At the rev-vdW-DF2 level, bond cleavage in HCOOH* to yield HCOO* and H* on Ru(10-15) with an acetylacetonate adlayer of 1.8 ligands nm⁻² (1.69 nm² cell, acac: acetylacetonate) (remark: the barrier may be far too high, as the path may not begin at the reactant's lowest pose) shows a O-H distance in the transition state (breaking bond) of 1.33 Å, a magnitude of the transition state's imaginary frequency (rigid slab) of 1082 cm-1, a net Bader charge on the adsorbate in the transition state of -0.39 e and a zero-point correction to the forward barrier of -0.19 eV.
According to rev-vdW-DF2, H2O* + Cl* ⟶ HCl* + OH* on the mixed Ni-Si termination of NiSi(010) with axes b < a < c has a O-H distance in the transition state (breaking bond) of 1.29 Å, a H-Cl distance in the transition state (forming bond) of 1.51 Å, a magnitude of the transition state's imaginary frequency (rigid slab) of 380 cm-1, a net Bader charge on the adsorbate in the transition state of -0.76 e and a zero-point correction to the forward barrier of -0.12 eV.
According to rev-vdW-DF2, HCOOH* dissociation to HCOO* + H* on PF3/Rh(111) with 3.0 PF3 species/nm² (cell cross-section 1.01 nm^2) has a O-H distance in the transition state (breaking bond) of 1.55 Å, a magnitude of the transition state's imaginary frequency (rigid slab) of 471 cm-1, a net Bader charge on the adsorbate in the transition state of -0.37 e and a zero-point correction to the forward barrier of -0.20 eV.
At the rev-vdW-DF2 level, CH3CH2OH* dissociation to CH3CH2O* + H* on N(CH3)2/Mo(110) with 4.5 N(CH3)2 species/nm² (cell cross-section 1.12 nm^2) (remark: the layer rearranges into a higher form than its reference, and a lower one may exist) shows a O-H distance in the transition state (breaking bond) of 1.27 Å, a magnitude of the transition state's imaginary frequency (rigid slab) of 1276 cm-1, a net Bader charge on the adsorbate in the transition state of -0.47 e and a zero-point correction to the forward barrier of -0.17 eV.